Calculations on AgHfPd3Zr (space group Imm2) with LDA (remark: doubtful: it includes the strain energy of another functional's geometry) yield an alloy formation enthalpy from the P4mm parent compounds Hf2Pd3Ag and Zr2Pd3Ag of 0.120 meV/atom.